Calculated properties

## Ba4InGa5Si2 (space group Imm2)
optB86b-vdW results
density of electronic states g(E) within roughly 0.4 eV on either side of the Fermi level: 0.560 states/eV per atom

## SrPt2Cu3 (space group P6/mmm)
BEEF-vdW results
lowest zone-center optical phonon frequency (negative if imaginary): 67.96 cm-1

## nickel germanide (space group P213)
PET-OMAD-S (machine-learned potential) results
longitudinal wave speed c_L in a polycrystal: 4.589 km/s
v_t (polycrystal): 1.815 km/s
Debye temperature from elastic constants: 262.9 K

## Ti6GaC (space group R-3)
r2SCAN meta-GGA results
remark: doubtful
phonon-limited basal-plane resistivity at room temperature: 147.9 μΩ cm
phonon contribution to the c-axis resistivity at room temperature: 79.30 μΩ cm
λ_ep: 0.526
mean free path of electrons at room temperature: 1.980 nm

## Ga2Te5 (space group I4/m)
r2SCAN meta-GGA results
heat of formation: -0.30 eV per atom

## ZrSSe (space group P-3m1)
r2SCAN+D3(BJ) results
heat of formation: -1.73 eV per atom

## La2GaSe (space group R-3m)
DFT-LDA results
density of electronic states g(E) within roughly 0.2 eV on either side of the Fermi level: 0.611 states/eV per atom

## TlYTe2 (space group R3m)
HSE06 hybrid DFT results
lowest zone-center optical phonon frequency (negative if imaginary): 41.17 cm-1

## CsRbGe2F6 (space group Pm)
r2SCAN+D3(BJ)-ATM+SOC results
heat of formation: -2.65 eV per atom

## Na4SeS (space group P4/mmm), 1/1 superlattice
PET-MAD-S 1.6+D3(BJ) (machine-learned potential) results
heat of formation: -1.32 eV per atom

## RbKAlF5 (space group Pmmm)
r2SCAN+D3(BJ) results
conduction-band effective mass: 0.63 mₑ

## ScZrAg4 (space group P4/mmm)
DFT (PBEsol) results
density of electronic states g(E) within roughly 0.4 eV on either side of the Fermi level: 0.481 states/eV per atom
highest zone-center phonon frequency of the computed cell: 234.2 cm-1